## rhodium (Rh) (Fm$\bar{3}$m), Cl$_{i}$ migration, p(Cl$_{2}$) = 1 bar, dilute-solution approximation, compound formation neglected
r²SCAN+rVV10 + harmonic transition-state theory on rescaled r²SCAN geometries and vibrations results
remark: not checked against measurements; the small cell strains the interstitial, raising its energy; the small cell strains the saddle, raising its energy
log10 permeability in atoms/(m·s) at 100 °C: -72.3
log10 permeability in atoms/(m·s) at 400 °C: -32.3
log10 permeability in atoms/(m·s) at 800 °C: -13.7

## gaseous SeH(iPr), name: hydrido(isopropyl)selenium
ωB97M-V without VV10//ωB97X-D3(BJ) results
remark: not checked against measurements
electronic contribution to the mean static polarizability: 10.2 Å3

## titanium trialuminide (TiAl$_{3}$) (I4/mmm), Cu diffusing by the vacancy mechanism, replacing aluminum, with an aluminum-site vacancy as its partner
optB86b-vdW on r²SCAN geometries results
remark: not checked against measurements; the host rearranges differently round the pair and the lone vacancy
solute–vacancy binding energy (positive = attractive): 0.28 eV

## wurtzite zinc oxide, complex of O-site N and O-site N (N$_{O}$–N$_{O}$), ground-state configuration in each charge state
HSE06 results
remark: not checked against measurements
lowest eigenvalue of the elastic dipole tensor in charge state -1, with the Fermi level at the VBM (positive for lattice expansion): -1.9 eV
median eigenvalue of P$_{ij}$ for q = -1 and E$_{F}$ = E$_{v}$ (positive = lattice expansion): 1.7 eV
maximum principal elastic dipole, charge -1, E$_{F}$ − E$_{VBM}$ = 0 (positive for expansion): 2.8 eV

## gaseous ZnMe(tBu), name: (tert-butyl)(methyl)zinc
ωB97M-V//ωB97X-D3(BJ) results
energy change on structural relaxation of the cation after vertical ionization: -0.60 eV

## gaseous FeCl, name: iron monochloride
ωB97M-V without VV10//ωB97X-D3(BJ) results
remark: not checked against measurements; a ground state's spin is unsure
electronic contribution to the mean static polarizability: 8.48 Å3

## two-atom system of uncharged P and Xe in free space, classical trajectories on the repulsive branch of the lowest potential curve found, at the stated c.m. energy
scalar-relativistic PBE0 results
remark: not checked against measurements
momentum-transfer cross section at 100 eV: 4.71 Å²
momentum-transfer cross section at 300 eV: 2.71 Å²
momentum-transfer cross section at 1000 eV: 1.34 Å²
momentum-transfer cross section at 3000 eV: 0.631 Å²

## missing O atom with N added, near the boundary of amorphous SiO$_{2}$ on amorphous InGaZnO$_{4}$ (model 2), at a depth of 1.2 Å in amorphous InGaZnO$_{4}$ from interface 1
HISS results
remark: one site in one model; not checked against measurements
E$_{b}$(N) at constant q = +1 (vs. free N atom, E$_{b}$ > 0 means bound): 4.22 eV
E$_{b}$(N) at constant q = 0 (vs. free N atom, E$_{b}$ > 0 means bound): 4.42 eV
energy released on binding a free N atom, with the Fermi level at the conduction-band minimum of amorphous InGaZnO$_{4}$: 4.42 eV

## gas-phase dissociative ionization e⁻ + SiEt(OMe) → SiEt + OCH3⁺ (rearranged) + 2 e⁻
ωB97M-V//ωB97X-D3(BJ) results
remark: not checked against measurements
thermochemical reaction threshold ΔE(0 K): 11.89 eV

## Ir(111) (clean surface), reaction aniline → C6H6N* + H* (by C-H scission), supercell area of 1.02 nm²
r²SCAN+rVV10 results
d$_{TS}$(C–H) of the bond cleaved in the reaction: 1.55 Å
TS imaginary frequency (lower bound): 896 cm-1

## monoclinic P21/c ZrO$_{2}$ with 6.25% cation-site Gd doping and 1.56% of O sites vacant for charge compensation, epitaxial constraint: polar phase (001), biaxial strain +1%, orientation of lowest energy for this phase, 1 SQS, Zr$_{30}$Gd$_{2}$O$_{63}$
PBEsol results
remark: not checked against measurements
minimum pseudocubic lattice parameter: 5.128 Å
intermediate axis length of the pseudocubic unit cell: 5.282 Å
max(a$_{pc}$, b$_{pc}$, c$_{pc}$): 5.315 Å

## gaseous RhOBr⁺, quartet, cation of: bromooxorhodium
B2GP-PLYP-D3(BJ)//ωB97X-D3(BJ) results
remark: the doublet is spin-contaminated, so the true gap may differ much; a ground state's spin is unsure
relative electronic energy of the doublet state (quartet = 0): 0.15 eV

## cubic diamond (carbon), Hf on a lattice site (Hf$_{C}$), uncharged defects, concentration 1×10^20 cm^-3
HSE06 (partly with r²SCAN force constants) + T-matrix and Boltzmann transport results
remark: the same calculation in r2SCAN missed its lab check; from a small supercell, whose images affect the defect strongly
lattice thermal conductivity κ$_{L}$ at 200 K: 439 W m⁻¹ K⁻¹
lattice thermal conductivity κ$_{L}$ at 400 K: 375 W m⁻¹ K⁻¹
lattice thermal conductivity κ$_{L}$ at 600 K: 360 W m⁻¹ K⁻¹

## C at the Ir(111)/TiN(111) coincidence interface with Ti-terminated TiN, 1 solute per 1.02 nm², 16:13 surface unit cell match, twist angle 13.9°, TiN strain 0.8% and 0.8%
r2SCAN results
remark: this method missed its lab check; an idealized interface, with no sites tried inside the TiN; the conductor would break within itself first
Rice-Wang ΔW$_{sep}$ per solute, solute retained on the cleaved Ir surface (< 0 embrittling): -0.18 eV
work of separation with solute minus that without, per area (solute on the Ir side of the fracture): -0.03 J m⁻²

## gas-phase reaction GaMeCl2 → GaMeCl + Cl
PBE0-D3(BJ) results
d(Ga-Cl) to the leaving ligand in the reactant: 2.130 Å
total bond order to the leaving ligand (Wiberg-Mayer analysis): 0.98
relaxed force constant of the dissociating bond: 240 N/m
Bader fragment charge of the leaving ligand before dissociation: -0.59 e
vertical bond dissociation energy, electronic energy only: 433 kJ/mol

## RuHCl3(a) → RuCl3(a) + H(a) on the Ru(0001) facet
optB88-vdW//rev-vdW-DF2 results
remark: this method puts whole depositions too far uphill
reaction energy with each species adsorbed separately: 0.20 eV

## Y-doped polar orthorhombic Hf$_{0.5}$Zr$_{0.5}$O$_{2}$ (Pca2₁) with Y on 6.25% of cation sites and charge-compensating vacancies on 1.56% of O sites, stress-free, one Hf$_{15}$Zr$_{15}$Y$_{2}$O$_{63}$ SQS, monodomain, 1 = long axis, 3 = polarization direction with fluorite as the nonpolar reference
LDA results
remark: not checked against measurements
piezoelectric strain coefficient d$_{33}$: -3.1 pm/V
piezoelectric strain coefficient d$_{31}$: -0.1 pm/V
piezoelectric strain coefficient d$_{32}$: -2.7 pm/V
piezoelectric strain coefficient d$_{15}$: -1.2 pm/V
piezoelectric strain coefficient d$_{24}$: 8.5 pm/V
d33,f piezo coefficient of a clamped thin film (c-axis direction): -4.03 pm/V

## the aqueous reaction NH2OH + SiF(NH2)2(NHSiH3) → SiF(NH2)2(ONH2) + SiH3(NH2), undissociated molecules at 1 mol/L in pure water, no explicit solvent
LC-ωPBE-D3(BJ)/SMD//B3LYP-D4 results
remark: checked against only a few measurements
G(products) − G(reactants) at 25 °C: -20.2 kJ/mol

## the gas-phase reaction SnMe4 + H2O → SnMe3(OH) + CH4
PBE0-D3(BJ) results
remark: not checked against measurements
ΔH$_{rxn}$ at 298 K: -47.4 kJ/mol
ΔS of reaction at T = 298 K and p = 1 bar: 14 J/(mol K)

## hydroxylated bixbyite In2O3(111), with 3.4 bridging OH per nm², after adsorbing 4.5 HCl per nm², 1.78 nm² cell
r²SCAN+rVV10 results
remark: a rebuilt layer, which a real surface needn't reach
Q$_{Bader}$ (mean) of added H bound to 1 O: 0.62 e
mean H-O bond length for added H bonded to 1 O: 0.975 Å

## gas-phase reaction AlH(CH3)Cl → AlCl + CH4
transition-state theory on ωB97M(2)//PBE0-D3(BJ) with Lindemann falloff results
remark: the same calculation in ωB97M-V missed its lab check on main-group rates; the program warned about an electronic state
log10 of the first-order rate constant in s⁻¹ at 300 °C under 100 Pa of N$_{2}$: -18.4

## ceria (CeO$_{2}$), O-site As (As$_{O}$)
r2SCAN results
remark: this charge state isn't settled
QTAIM charge of the As atom with the defect in the -1 charge state: -0.63 e

## amorphous ternary oxide containing indium and gallium in a mole ratio of 1 to 1, O atom (bonded to 2 In and 1 Ga; 3.81 Å from the defect) at an O vacancy (charge 0; the missing O was bonded to 4 In; nearest metals In at 1.7 Å, In at 2.1 Å, In at 2.5 Å, In at 2.6 Å and Ga at 3.8 Å)
r2SCAN results
remark: not checked against measurements; a learned potential made the glass; includes a lasting rearrangement of the glass; with the core hole its sign may differ
initial-state O 1s core-level shift (CLS) from the mean O binding energy in the defect-free film: -0.29 eV
O 1s binding energy shift in the initial-state approximation, relative to the same atom without the defect: 0.00 eV

## two-atom system of uncharged Cr and Zn in free space, most stable electronic state found, plus sign indicates excess positive charge on the Zn side
scalar-relativistic r²SCAN results
electric dipole moment at an internuclear distance of 2 Å: -0.51 D
electric dipole moment at an internuclear distance of 2.2 Å: -0.55 D
electric dipole moment at an internuclear distance of 2.4 Å: -0.53 D

## cubic zinc-blende GaN with 25% of the cations substituted by Mg and 25% by Zr, relaxed lattice parameters and positions (zero stress), one Ga$_{24}$Mg$_{12}$Zr$_{12}$N$_{48}$ SQS, no configurational averaging
r2SCAN results
remark: not checked against measurements
relative energy with respect to the wurtzite phase: 65.0 meV per formula unit

## inward migration of B at the CoSi$_{2}$(111) surface with Si termination, B areal density 2.0 nm⁻², initial state: most stable surface site, final state: most stable subsurface site no deeper than 2.58 Å
RPBE on rescaled rev-vdW-DF2 geometries results
remark: not checked against measurements; the thin clean slab is slightly more stable with its upper planes slid
zero-point-exclusive overall barrier height: 1.36 eV

## intermetallic IrAl(111) surface (Pm$\bar{3}$m), outer planes as cut: Ir/Al/Ir/Al at depths of 0.0/0.9/1.7/2.6 Å
RPBE//rev-vdW-DF2 results
remark: not checked against measurements
vacuum work function: 4.69 eV

## lone Cu adatom on the Ni-alloyed W(110) surface, with Ni in 25% of top-layer sites
r²SCAN+rVV10 results
remark: the added element's arrangement is assumed
nearest-neighbour distance to W at the saddle point for the most facile hop: 2.47 Å
saddle-point height over the outermost atom of the clean surface, lowest-energy hopping path: 2.05 Å
QTAIM (Bader) charge at the saddle point of the lowest-barrier hop: -0.21 e
magnitude of the adatom's Hirshfeld magnetic moment (spin only) at the easiest hop's transition state: 0.00 μB

## polar orthorhombic (Pca21) Hf0.5Zr0.5O2 with Ti on 6.25% of the cation sites, (111) film at +3% biaxial strain, one quasi-random Hf15Zr15Ti2O64 cell, single domain, axis 1 the long one and 3 along the polarization as counted from fluorite
r²SCAN+rVV10 results
remark: linear only in small strains; functionals disagree widely
frozen-ion piezoelectric stress coefficient e33: 0.55 C/m²
ion-relaxation contribution to e33: -5.33 C/m²

## antipolar orthorhombic HfO$_{2}$ (Pbca) with 6.25 cat.% Al, 6.25 cat.% Y and charge-compensating oxygen vacancies (3.12% of O sites), relaxed lattice parameters and positions (zero stress), one Hf$_{28}$Al$_{2}$Y$_{2}$O$_{62}$ SQS, no configurational averaging
r2SCAN results
remark: not checked against measurements; the polar phase is strongly distorted
energy referenced to the polar Pca21 structure: -10.6 meV per formula unit

## MeOH adsorbed on dried amorphous SiO2, with strained, exposed Si and 1.4 free OH per nm², coverage 0.69 per nm², intact
RPBE-D3//r²SCAN+rVV10 results
remark: the same calculation in r2SCAN+rVV10 missed its lab check; one small patch, and a learned potential made the glass; the surface is metastable, as it has a lower form
E$_{ads}$ (negative for stable adsorption): -1.03 eV

## gas-phase reaction Hf(NMe2)3(OEt) → Hf(NMe2)2(OEt) + NMe2
ωB97M(2)//PBE0-D3(BJ) results
remark: not checked against measurements
bond dissociation enthalpy (BDE) at 298 K: 394.0 kJ/mol